Calculated properties

PBEsol gives tetragonal zirconium hafnium nitride ZrHfN2 (space group P4/mmm) (on the lattice of ZrTiN2) an elastic constant C13 of 138.2 GPa, an elastic constant C33 of 897.5 GPa, an elastic constant C44 of 131.8 GPa, a Poisson's ratio (Hill average) of 0.275, a longitudinal speed of sound in a polycrystal of 7.549 km/s and a transverse speed of sound in a polycrystal of 4.204 km/s.
PBE gives tetragonal TiSiC2 (space group P-4m2) an elastic constant C13 of 127.9 GPa, an elastic constant C33 of 292.4 GPa, an elastic constant C44 of 53.61 GPa, a Poisson's ratio (Hill average) of 0.346, a longitudinal speed of sound in a polycrystal of 8.661 km/s and a transverse speed of sound in a polycrystal of 4.207 km/s.
RPBE gives NaLiHg (space group P-6m2) (on the lattice of NaAuHg) an elastic constant C13 of 12.61 GPa, an elastic constant C33 of 25.32 GPa, an elastic constant C44 of 5.85 GPa, a Poisson's ratio (Hill average) of 0.319, a longitudinal speed of sound in a polycrystal of 2.459 km/s and a transverse speed of sound in a polycrystal of 1.267 km/s.
PBEsol predicts that trigonal Ga2BP3 (space group P3m1) has an elastic constant C13 of 48.34 GPa, an elastic constant C33 of 239.9 GPa, an elastic constant C44 of 59.77 GPa, a Poisson's ratio (Hill average) of 0.232, a Vickers hardness (empirical estimate) of 9.885 GPa and a longitudinal speed of sound in a polycrystal of 6.917 km/s.
PBEsol predicts that SrCuO2 (space group P4/mmm) (on the lattice of CaCuO2) has an elastic constant C13 of 109.6 GPa, an elastic constant C33 of 253.5 GPa, an elastic constant C44 of 89.55 GPa, a Poisson's ratio (Hill average) of 0.280, a longitudinal speed of sound in a polycrystal of 7.102 km/s and a transverse speed of sound in a polycrystal of 3.925 km/s.
PW91 gives hexagonal KHfPBr2 (space group P-6m2) an elastic constant C13 of 16.88 GPa, an elastic constant C33 of 71.75 GPa, an elastic constant C44 of 17.37 GPa and a Poisson's ratio (Hill average) of 0.398.
rev-vdW-DF2 predicts that HfSnS4 (space group P3m1) has an elastic constant C13 of 10.09 GPa, an elastic constant C33 of 33.55 GPa, an elastic constant C44 of 7.79 GPa and a Poisson's ratio (Hill average) of 0.244.
PBEsol predicts that rhombohedral indium aluminum oxide InAlO3 (space group R-3) has an elastic constant C13 of 117.0 GPa, an elastic constant C33 of 317.4 GPa, an elastic constant C44 of 81.80 GPa, a Poisson's ratio (Hill average) of 0.301, a longitudinal speed of sound in a polycrystal of 7.323 km/s and a transverse speed of sound in a polycrystal of 3.908 km/s.
PBE predicts that hexagonal scandium lutetium aluminum oxide ScLu2AlO6 (space group P-6m2) has an elastic constant C13 of 120.6 GPa, an elastic constant C33 of 249.0 GPa, an elastic constant C44 of 97.54 GPa, a Poisson's ratio (Hill average) of 0.300, a longitudinal speed of sound in a polycrystal of 6.250 km/s and a transverse speed of sound in a polycrystal of 3.343 km/s.
PBE predicts that tetragonal tantalum niobium carbide TaNbC2 (space group P4/mmm) has an elastic constant C13 of 129.4 GPa, an elastic constant C33 of 683.4 GPa and an elastic constant C44 of 172.4 GPa.
PBEsol gives tetragonal strontium hafnium zirconium oxide Sr2HfZrO6 (space group P4/m) an elastic constant C13 of 97.65 GPa, an elastic constant C33 of 375.2 GPa, an elastic constant C44 of 93.64 GPa, a Poisson's ratio (Hill average) of 0.242, a longitudinal speed of sound in a polycrystal of 6.669 km/s and a transverse speed of sound in a polycrystal of 3.889 km/s.
PBE predicts that tetragonal Al2SbAs (space group P-4m2) has an elastic constant C13 of 41.35 GPa, an elastic constant C33 of 88.14 GPa, an elastic constant C44 of 42.09 GPa, a Poisson's ratio (Hill average) of 0.255, a Vickers hardness (empirical estimate) of 5.041 GPa and a longitudinal speed of sound in a polycrystal of 5.110 km/s.
PBE gives Mg5ZnSe6 (space group R3) an elastic constant C13 of 31.80 GPa, an elastic constant C33 of 73.78 GPa and an elastic constant C44 of 15.40 GPa.
PBE gives tetragonal silver aluminum gallium selenide Ag2AlGaSe4 (space group I-4) an elastic constant C13 of 43.91 GPa, an elastic constant C33 of 62.55 GPa and an elastic constant C44 of 22.66 GPa.
PBE gives trigonal yttrium scandium aluminum oxide YScAl2O6 (space group P-3m1) an elastic constant C13 of 142.0 GPa, an elastic constant C33 of 277.8 GPa, an elastic constant C44 of 129.9 GPa, a Poisson's ratio (Hill average) of 0.286, a longitudinal speed of sound in a polycrystal of 8.520 km/s and a transverse speed of sound in a polycrystal of 4.665 km/s.
PBE gives tetragonal zirconium tantalum carbide ZrTaC2 (space group P4/mmm) an elastic constant C13 of 111.4 GPa, an elastic constant C33 of 615.0 GPa, an elastic constant C44 of 180.5 GPa, a Poisson's ratio (Hill average) of 0.204, a longitudinal speed of sound in a polycrystal of 7.264 km/s and a transverse speed of sound in a polycrystal of 4.428 km/s.
PBEsol gives rhombohedral yttrium scandium aluminum nitride YScAl2N4 (space group R-3m) an elastic constant C13 of 96.70 GPa, an elastic constant C33 of 465.0 GPa, an elastic constant C44 of 123.6 GPa, a Poisson's ratio (Hill average) of 0.250, a longitudinal speed of sound in a polycrystal of 8.936 km/s and a transverse speed of sound in a polycrystal of 5.159 km/s.
PBEsol gives trigonal barium sodium sulfide BaNa2S2 (space group P-3m1) an elastic constant C13 of 25.32 GPa, an elastic constant C33 of 57.21 GPa, an elastic constant C44 of 24.61 GPa, a Poisson's ratio (Hill average) of 0.259, a longitudinal speed of sound in a polycrystal of 4.574 km/s and a transverse speed of sound in a polycrystal of 2.610 km/s.
LDA predicts that trigonal CSi3 (space group P3m1) has an elastic constant C13 of 87.60 GPa, an elastic constant C33 of 330.6 GPa, an elastic constant C44 of 71.29 GPa, a Poisson's ratio (Hill average) of 0.269, a Vickers hardness (empirical estimate) of 9.529 GPa and a longitudinal speed of sound in a polycrystal of 8.409 km/s.
PBE predicts that trigonal yttrium scandium aluminum nitride YScAlN3 (space group P3m1) has an elastic constant C13 of 87.61 GPa, an elastic constant C33 of 411.8 GPa, an elastic constant C44 of 119.7 GPa, a Poisson's ratio (Hill average) of 0.243, a longitudinal speed of sound in a polycrystal of 8.465 km/s and a transverse speed of sound in a polycrystal of 4.932 km/s.
PBE+D3(BJ) gives hexagonal In2SeS (space group P-6m2) an elastic constant C13 of 13.59 GPa, an elastic constant C33 of 39.85 GPa, an elastic constant C44 of 9.47 GPa and a Poisson's ratio (Hill average) of 0.277.
PBEsol gives trigonal GaAl5P3As3 (space group P3m1) an elastic constant C13 of 41.17 GPa, an elastic constant C33 of 154.2 GPa, an elastic constant C44 of 38.03 GPa, a Poisson's ratio (Hill average) of 0.267, a Vickers hardness (empirical estimate) of 6.536 GPa and a longitudinal speed of sound in a polycrystal of 6.378 km/s.
r2SCAN predicts that tetragonal tantalum vanadium carbide TaVC2 (space group P4/mmm) (on the lattice of TaNbC2) has an elastic constant C13 of 102.1 GPa, an elastic constant C33 of 435.5 GPa, an elastic constant C44 of 170.6 GPa, a Poisson's ratio (Hill average) of 0.186, a longitudinal speed of sound in a polycrystal of 6.838 km/s and a transverse speed of sound in a polycrystal of 4.248 km/s.
PBEsol predicts that trigonal calcium zinc oxide CaZn3O4 (space group P3m1) has an elastic constant C13 of 91.07 GPa, an elastic constant C33 of 184.0 GPa, an elastic constant C44 of 6.57 GPa and a Poisson's ratio (Hill average) of 0.424.